Simulation summary

* amorphous phase of InGaZnO$_{4}$ (270 K/ps quench), O atom (of those within 4 Å) whose 1s level changes most at an O vacancy (charge +2): LAK with a full core hole on r²SCAN geometries (remark: such values missed their lab check; a learned potential made the glass; some sites aren't minima in HSE06; some sites include a lasting rearrangement of the glass) onset of the O K-edge absorption (where the cross-section reaches 0.25 Mb, with 1 eV broadening, calibrated to ZnO's measured peak, mean over the 6 sites where it's bonded to 1 In and 2 Ga) 532.16 eV, onset of the O K-edge absorption (where the cross-section reaches 0.25 Mb, with 1 eV broadening, calibrated to ZnO's measured peak, mean over the 5 sites where it's bonded to 1 In, 1 Ga and 2 Zn) 531.95 eV, centroid of the O K-edge absorption (over 528 to 548 eV, with 1 eV broadening, calibrated to ZnO's measured peak, mean over 34 sites) 538.44 eV, centroid of the O K-edge absorption (over 528 to 548 eV, with 1 eV broadening, calibrated to ZnO's measured peak, lowest of 34 sites) 537.99 eV, centroid of the O K-edge absorption (over 528 to 548 eV, with 1 eV broadening, calibrated to ZnO's measured peak, highest of 34 sites) 538.80 eV, scatter (1σ) of the centroid of the O K-edge absorption (over 34 sites) 0.21 eV
* amorphous In-Zn oxide (In:Zn = 1:5), O atom (neighbours Zn at 1.96 Å (which has 4 O), Zn at 1.98 Å (5 O), In at 2.13 Å (5 O), Zn at 2.23 Å (4 O)), defect-free, quenched sample 2, 1 eV broadening, energy scale calibrated to ZnO's measured peak: LAK with a full core hole on r²SCAN geometries (remark: such values missed their lab check; a learned potential made the glass) onset of the O K-edge absorption (where the cross-section reaches 0.25 Mb) 531.43 eV, centroid of the O K-edge absorption (over 528 to 548 eV) 538.58 eV, peak energy of the O K-edge absorption (1st of 3 peaks) 532.8 eV, peak energy of the O K-edge absorption (2nd of 3 peaks) 534.5 eV, peak energy of the O K-edge absorption (3rd of 3 peaks) 544.0 eV
* amorphous gallium zinc oxide with an atomic Ga:Zn ratio of 1:5, O atom (neighbours Zn at 1.92 Å (which has 4 O), Ga at 1.96 Å (5 O), Zn at 2.05 Å (4 O), Zn at 2.11 Å (4 O)), pristine, quenched model 6, 1 eV broadening, energies calibrated against the measured ZnO peak: r²SCAN with a full core hole (remark: such values missed their lab check; a learned potential made the glass) onset of the O K-edge absorption (where the cross-section reaches 0.25 Mb) 532.39 eV, centroid of the O K-edge absorption (over 528 to 548 eV) 538.60 eV, peak energy of the O K-edge absorption (1st of 4 peaks) 535.3 eV, peak energy of the O K-edge absorption (2nd of 4 peaks) 540.0 eV, peak energy of the O K-edge absorption (3rd of 4 peaks) 543.5 eV, peak energy of the O K-edge absorption (4th of 4 peaks) 546.5 eV
* amorphous gallium zinc oxide with an atomic Ga:Zn ratio of 2:1, O atom (neighbours Zn at 1.83 Å (which has 3 O), Zn at 1.87 Å (4 O), Zn at 1.89 Å (4 O)), pristine, quenched model 6, 1 eV broadening, energies calibrated against the measured ZnO peak: LAK with a full core hole on r²SCAN geometries (remark: such values missed their lab check; a learned potential made the glass) onset of the O K-edge absorption (where the cross-section reaches 0.25 Mb) 531.66 eV, centroid of the O K-edge absorption (over 528 to 548 eV) 538.86 eV, peak energy of the O K-edge absorption (1st of 3 peaks) 535.3 eV, peak energy of the O K-edge absorption (2nd of 3 peaks) 538.4 eV, peak energy of the O K-edge absorption (3rd of 3 peaks) 545.7 eV